BaGdI4 (space group C2/c) | r²SCAN+rVV10 | average QTAIM atomic volume of Ba: 28.6 Å^3 | average QTAIM atomic volume of Gd: 20.3 Å^3 | average QTAIM atomic volume of I: 45.9 Å^3
Y6Se5S (space group C2/m) | DFT-r2SCAN | perceptual lightness L*: 79 | CIELAB red-green coordinate a*: 0.00 | CIELAB b*: 34 | C*ab: 34
Fe2AlSi (space group P4/mmm) | DFT-r2SCAN | number of electrons in occupied 3d states per Fe atom: 7.2 | EF-referenced center of mass of the occupied Fe 3d partial DOS: -1.55 eV | number of electrons in occupied 3p states per Al atom: 2.2 | EF-referenced center of mass of the occupied Al 3p partial DOS: -4.53 eV | number of electrons in occupied 3p states per Si atom: 2.8 | EF-referenced center of mass of the occupied Si 3p partial DOS: -4.83 eV
Na5CeS4 (space group Immm) | DFT-HSE06 | calculated bandgap: 3.3 eV
Cs2Rb3AtO6 (space group C2/m) | DFT-r2SCAN | conduction-band effective mass: 0.79 m_0
MgMnV4O12 (space group C2) | r²SCAN+U | spin splitting between the valence band edges: 1.30 eV | opposite-spin conduction band edge above the CBM: 0.05 eV
CaRuGe (space group P4/nmm) | DFT-r2SCAN | perceptual lightness L*: 72 | CIELAB red-green coordinate a*: 2 | CIELAB b*: 6 | C*ab: 6
Tl2Sr2US6 (space group C2/m) | r²SCAN+rVV10 | distance to the convex hull: 61 meV per atom | cohesive energy of the solid: 4.51 eV per atom | mass per unit volume: 5.20 g/cm^3 | SOC-corrected formation energy: -1.492 eV per atom